{"compound": "hydroxylated α-Al2O3(0001), with 15.3 bridging OH per nm²", "system": "C atom (in C8H24N4Ta; bonded to 3 H and N; one of 8 alike) of the adsorbed product of the step O-H* + Ta(NMe2)5 → O-Ta(NMe2)4* + HNMe2, coverage 0.73 per nm²", "method": "r²SCAN on r²SCAN+rVV10 geometries", "remark": "the product may have lower forms", "ground-state Bader charge of C [e]": 0.35, "Q_Bader of C (final state, incl. core-hole charge) [e]": -0.77, "Bader electrons gained by the adsorbate upon core-hole creation (overestimates the charge transfer)": 0.12, "initial-state ΔBE(C 1s) range across like atoms (max − min) [eV]": 0.74}
{"compound": "otherwise H-covered Si(001)-2×1, calculated in a cell of four dimers", "system": "reaction Cl* + H* → HCl(g) (recombinative desorption) at the two atoms of one dimer (Si-Cl and Si-H), 1.18 nm² cell", "method": "HSE06-D3(BJ)//r²SCAN+rVV10", "remark": "r2SCAN+rVV10 missed its lab check on barriers; no saddle was found", "E_a [eV]": 3.02}
{"compound": "clean Ge(100)-p(2×2) with buckled dimers", "system": "AsH3 adsorbed, in-plane cell area 1.28 nm²", "method": "r²SCAN+rVV10", "adsorption energy for molecular (undissociated) adsorption, negative if favorable [eV]": -0.82}
{"compound": "F on O's site in amorphous In-Ga-Zn oxide (In:Ga:Zn = 2:3:1)", "system": "at an O site originally bonded to In at 2.05 Å, In at 2.08 Å, In at 2.11 Å", "method": "DD-PBE0", "remark": "a learned potential made the glass; not checked against measurements; one site in one model", "energy of the oxygen vacancy filling reaction with half a molecule of F2 (defect charge 0 unfilled and +1 filled, Fermi level at the conduction band minimum, negative if favoured) [eV]": -3.93, "energy of the oxygen vacancy filling reaction with half a molecule of F2 (defect charge +2 unfilled and +1 filled, Fermi level at the conduction band minimum, negative if favoured) [eV]": -4.84}
{"compound": "surface reaction Al(CH3CH(CH2)CH3)2(Me-amd)(ads) → Al(CH3CH(CH2)CH3)(Me-amd)(ads) + CH3CH(CH2)CH3(ads) on Al/Co-terminated CoAl(110)", "system": "Me-amd: N,N'-dimethylacetamidinate", "method": "rev-vdW-DF2", "remark": "this method puts whole depositions too far uphill; the program warned about an electronic state", "reaction energy at infinite separation of the adsorbed species [eV]": -0.54}
{"compound": "clean ruthenium (0001) surface", "system": "tetrakis(dimethylamido)hafnium adsorbed on a full inhibitor layer of butylphosphonic acid (bound by BuPO3H2 → PC4H10O3* + ½ H2; 5.7 per nm²), in-plane cell area 1.57 nm²", "method": "optB88-vdW//r²SCAN+rVV10", "remark": "not checked against measurements; the reference layer relaxed to a lower form", "adsorption energy for molecular (undissociated) adsorption, negative if favorable [eV]": -0.85}
{"compound": "single Rh atom on freestanding pristine monolayer TiS2 in the 1T phase", "method": "RPBE on r²SCAN+rVV10 geometries", "remark": "not checked against measurements", "energy barrier for passing through the monolayer from the landing site [eV]": 1.68}
{"compound": "P-doped silica glass (PSG, atomic P/Si = 1/8, Si32P4O74 supercell)", "system": "reaction Si-O + NH3 → Si-NH2 + H-O of one molecule with one Si-O bond, at one 1.65 Å bond picked for a low transition state, with the attacked Si bonded to 4 O, and the leaving O to 1 P and 1 Si at an angle of 153° to the bond, in the product", "method": "r²SCAN+rVV10", "remark": "the glass is a bond-switching model", "net charge on the attacked Si by Bader partitioning [e]": 3.23, "net Bader charge on the departing O [e]": -1.46, "partial charge (Bader) on the molecule's N [e]": -1.68, "partial charge (Bader) on the transferred H [e]": 0.68}
{"compound": "zinc indium gallium oxide (ZnInGaO4)", "space_group": "R3m, no. 160", "system": "Ta-for-Ga substitution (Ta_Ga), orientationally averaged, ordered configuration, 1×10²⁰ cm⁻³ defects in the +2 charge state, without scattering by free carriers", "method": "PBEsol (partly with r²SCAN force constants) + T-matrix and Boltzmann transport", "remark": "the same calculation in r2SCAN missed its lab check on dopants that give free carriers; the real, disordered material conducts heat much less well", "κ_L (300 K, defect mass perturbation only) [W/(m·K)]": 20.3}
{"compound": "orthorhombic LaInO3", "method": "DFT (LDA)", "static dielectric constant (at 0 K)": 24.7}
{"compound": "rhodium tin boride (Rh6Sn4B)", "space_group": "P6_3/mmc, no. 194", "system": "after r2SCAN structural relaxation", "method": "r²SCAN + spin-orbit coupling", "⟨v_F⟩ [×10⁵ m/s]": 4.58}
{"compound": "gas-phase dissociative ionization e⁻ + P(OEt)2 → P(OEt)⁺ + OEt + 2 e⁻", "method": "ωB97M-V//ωB97X-D3(BJ)", "remark": "not checked against measurements; a structure keeps a stray imaginary mode", "thermodynamic energy threshold E_thr at 0 K [eV]": 11.19}
{"compound": "an isolated pair of neutral Ca and Tl atoms", "system": "lowest electronic state found, relative to the separate atoms", "method": "scalar-relativistic MP2", "remark": "not checked against measurements; lacks spin-orbit coupling, which matters here", "interatomic potential energy U(r) at r = 1.6 Å [eV]": 20.17, "interatomic potential energy U(r) at r = 1.8 Å [eV]": 10.22, "interatomic potential energy U(r) at r = 2 Å [eV]": 5.118, "interatomic potential energy U(r) at r = 2.2 Å [eV]": 2.478, "interatomic potential energy U(r) at r = 2.4 Å [eV]": 1.160, "interatomic potential energy U(r) at r = 2.6 Å [eV]": 0.570}
{"compound": "oxygen vacancy in amorphous indium–zinc oxide (In:Zn atomic ratio 1:1)", "system": "sample #4, 162 atoms", "method": "HSE06 (relaxed in HSE06)", "remark": "a learned potential made the glass; not checked against measurements; the RPA puts such levels lower in energy", "E_C − ε(+2/0) with each charge state at its lowest-energy site [eV]": -0.31}
{"compound": "near-interface C_O in a-SiO2/a-InGaZnO4 (model 2)", "system": "6.6 Å into the a-InGaZnO4 from interface 1", "method": "DFT-r2SCAN", "remark": "one site in one model; one charge is only metastable; includes a wider rearrangement of the stack; an unsure charge correction; the same calculation in HSE06 missed its lab check", "(+4/+3) charge transition level above the VBM of amorphous InGaZnO4 [eV]": 3.34}
{"compound": "AlSb", "space_group": "F-43m", "system": "interstitial B", "method": "r²SCAN+rVV10 with HSE06 band edges", "remark": "a lower state may be missing; the guest may have taken a host atom's site; a charge may not be stable", "no-phonon line energy for electron trapping by the defect in charge state +1 [eV]": 0.92, "relaxation energy for electron capture in charge state +1 [eV]": 0.76}
{"compound": "gaseous Al(OMe)2", "system": "name: dimethoxoaluminium", "method": "ωB97M-V//ωB97X-D3(BJ)", "Al-centred 3s character of the orbital holding the additional electron in the structurally relaxed anion [%]": 51, "Al-centred 3p character of the orbital holding the additional electron in the structurally relaxed anion [%]": 27, "O-centred 2p character of the orbital holding the additional electron in the structurally relaxed anion [%]": 10, "fraction of the relaxed anion's excess-electron orbital outside the occupied free-atom shells [%]": 6, "RMS radius of the excess-electron orbital in the relaxed anion [Å]": 1.9}
{"compound": "w-AlN", "system": "Mo interstitial (Mo_i), charge state 0, defect concentration 1×10²⁰ cm⁻³, orientational average", "method": "HSE06 (partly with r²SCAN force constants) + T-matrix and Boltzmann transport", "remark": "the same calculation in r2SCAN missed its lab check; from a small supercell, whose images affect the defect strongly", "phonon thermal conductivity at 300 K including only the defect's force-constant perturbation and not its mass [W/(m·K)]": 193}
{"compound": "Pca2_1 Hf0.5Zr0.5O2:(La,Ge) with 6.25% La and 3.12% Ge on the cation sublattice and 1.56% charge-compensating V_O on the O sublattice", "system": "zero stress, single Zr15Hf14La2GeO63 SQS, single domain, axis 1 ∥ long axis, axis 3 ∥ P (fluorite reference)", "method": "DFT (LDA)", "remark": "not checked against measurements", "elastic stiffness coefficient c11 (Voigt notation) [GPa]": 350, "elastic stiffness coefficient c22 (Voigt notation) [GPa]": 377, "elastic stiffness coefficient c33 (Voigt notation) [GPa]": 372, "elastic stiffness coefficient c23 (Voigt notation) [GPa]": 137, "elastic stiffness coefficient c13 (Voigt notation) [GPa]": 130, "elastic stiffness coefficient c12 (Voigt notation) [GPa]": 151}
{"compound": "β-Si3N4(0001) surface terminated with 6.0 OH nm⁻² and 6.0 NH nm⁻²", "system": "reaction O-H* + Hf(MeCp)2Me(OMe) → O-Hf(MeCp)2(OMe)* + CH4 (Hf(MeCp)2Me(OMe) = methoxo(methyl)bis(methylcyclopentadienyl)hafnium), in-plane cell area 1.50 nm²", "method": "r²SCAN+rVV10", "remark": "the slab has a lower form", "Bader atomic charge of the H atom taking part in the reaction, at the transition state [e]": 0.45, "Bader atomic charge of the Hf atom taking part in the reaction, at the transition state [e]": 2.30, "Bader atomic charge of the C atom taking part in the reaction, at the transition state [e]": -0.50}
{"compound": "Mg-substituted polar orthorhombic ZrO2 with Mg on 3.12% of cation sites and 1.56% of the O sites vacant to compensate it", "system": "lattice-matched to the polar phase's (111) plane under +3% biaxial strain, own minimum-energy orientation, cation disorder from a single Zr31MgO63 SQS", "method": "DFT (LDA)", "remark": "not checked against measurements; the polar phase is strongly distorted; the best-oriented polar phase is strongly distorted", "energy difference from the polar Pca2_1 film, E − E_film(Pca2_1) [meV per formula unit]": 0.0}
{"compound": "monoclinic ZrO2", "space_group": "P2_1/c, no. 14", "method": "rev-vdW-DF2", "minimum O-O distance [Å]": 2.556, "closest O-Zr contact [Å]": 2.059, "minimum Zr-Zr distance [Å]": 3.353}
{"compound": "Cu", "space_group": "Fm-3m, no. 225", "system": "substrate-free layer, 0.51 nm thick, parallel to the (110) plane, number of atomic layers: 4, T: 300 K, transport axis: [001]", "method": "PBEsol on rescaled r²SCAN geometries", "remark": "not checked against measurements", "ballistic-limit G/W (chemical potential shift Δμ = -0.2 eV) [G₀/nm]": 7.02, "ballistic-limit G/W (chemical potential shift Δμ = -0.1 eV) [G₀/nm]": 7.30, "ballistic-limit G/W (chemical potential shift Δμ = +0.1 eV) [G₀/nm]": 7.75, "ballistic-limit G/W (chemical potential shift Δμ = +0.2 eV) [G₀/nm]": 7.91}
{"compound": "Cl atom loss from gaseous RuCl3Br to form RuCl2Br", "method": "CCSD(T)//ωB97X-D3(BJ)", "remark": "not checked against measurements; some of this molecule's thresholds have a large triples correction; a ground state's spin is unsure", "bond dissociation energy D_0 [eV]": 2.39}
{"compound": "amorphous TiO2 with 4.1 OH per nm²", "system": "reaction [C4H12NSi]* + Ru(tmm)(CO)3 → [C4H12NSi]Ru(tmm)(CO)2* + CO (Ru(tmm)(CO)3 = tricarbonyl(trimethylenemethane)ruthenium) at a full inhibitor layer of bis(dimethylamino)dimethylsilane (bound by SiMe2(NMe2)2 + H* → SiC4H12N* + C2H7N; 2.0 per nm²), 1.46 nm² cell", "method": "HSE06-D3(BJ)//r²SCAN+rVV10", "remark": "not checked against measurements; an unconfirmed saddle; one patch of a glass that a learned potential made", "ΔE‡ relative to the separated reactants [eV]": 1.33, "activation energy E_a referenced to the adsorbed state [eV]": 2.00}
{"compound": "hydrogenated amorphous silicon carbonitride (SiCN:H) with 39% H (modelled as Si36N22C28H54)", "system": "reaction Si-CH3 + NH3 → Si-NH2 + CH4 of one molecule with one Si-CH3 bond, at one 1.87 Å bond picked as typical, with the attacked Si bonded to 1 N and 3 C, and the leaving C to 3 H and 1 Si at angles of 105°, 113° and 116° to the bond", "method": "r²SCAN+rVV10", "remark": "barely checked against measurements; the glass is a bond-switching model; probably about 0.2 eV too low, to judge by coupled cluster on molecules", "relative TS energy ΔE_TS (w.r.t. the gas-phase reactant and guest-free glass) [eV]": 2.23, "E_a (from the molecule's lowest state next to the bond) [eV]": 0.86}
{"compound": "Cl–H bond scission in adsorbed HCl on Ir(111) with a Cl precoverage of 6.8 × 10^14 cm⁻²", "system": "slab cell with a surface area of 1.03 nm²", "method": "optB88-vdW//rev-vdW-DF2", "remark": "the same calculation in rev-vdW-DF2 missed its lab check on clean surfaces' barriers", "E_a of the reverse step, with the products adsorbed apart as the reference [eV]": 0.93}
{"compound": "tantalum phosphide (TaP)", "space_group": "I4_1md, no. 109", "system": "substrate-free layer, 1.74 nm thick, parallel to the (112) plane, Ta-terminated upper face, dissimilar lower face, 16 atomic layers", "method": "DFT-r2SCAN", "remark": "not checked against measurements; magnetic here, unlike the bulk, perhaps spuriously", "excess energy with respect to bulk at 0 K [eV/atom]": 0.266, "energy relative to bulk, normalised to the nominal surface area (T = 0 K) [J/m2]": 2.35}
{"compound": "solid Al(C7H9O2)3 (C7H9O2 has SMILES CC(=O)C1=C([O-])CCC1)", "system": "molecular crystal, space group P21/c, 4 formula units per primitive cell", "method": "PBE0-D4//rev-vdW-DF2", "remark": "the same calculation in rev-vdW-DF2 missed its lab check on differences between like compounds", "static-lattice sublimation energy [kJ mol⁻¹]": 163.8, "subl. enthalpy (298 K, ΔE_static − 2RT approximation) [kJ mol⁻¹]": 158.8, "static sublimation energy (D4 dispersion term only) [kJ mol⁻¹]": 178.5}
{"compound": "solution-phase oxidation by HO2⁻ of the Si–Si linkage in SiH2(OH)–Si(OH)3 (a cluster mimicking silicon, with water as solvent)", "system": "3 extra explicit H2O, [etchant] = 1 M, multistep oxidation pathway", "method": "r²SCAN-D4/SMD//B3LYP-D4", "remark": "this method missed its lab check", "free energy of activation ΔG_act (25 °C, max. rise from reactants or any prior minimum) [kJ mol⁻¹]": 20.0, "log10 of the per-bond transition state theory rate in s⁻¹ at 25 °C in 1 M etchant": 9.3}
{"compound": "gas-phase reaction NH3 + cyclo[OSiH2OSiH2OSiH2] → NH2SiH2OSiH2OSiH2OH", "system": "second reactant: a molecular model of a siloxane ring of three Si; surface modeled: silica", "method": "PBE0-D3(BJ)//ωB97X-D3(BJ)", "remark": "not checked against measurements", "reaction enthalpy ΔH_r (298 K) [kJ mol⁻¹]": 14.1}
{"compound": "amorphous multicomponent oxide with In, Ga and Zn cations in a mole ratio of 1:2:1", "system": "O atom (bonded to 3 Ga; 1.70 Å from the defect) at interstitial H (charge -1; as a hydroxyl; nearest metals Ga at 2.5 Å, Ga at 2.6 Å, Ga at 2.6 Å, Ga at 2.6 Å and In at 2.6 Å)", "method": "HSE06 on r²SCAN geometries", "remark": "such values missed their lab check; a learned potential made the glass; metals trap two of the electrons, and in HSE06 such forms are almost never as stable as charge +1", "¹⁷O QCC (C_Q) [MHz]": -4.24}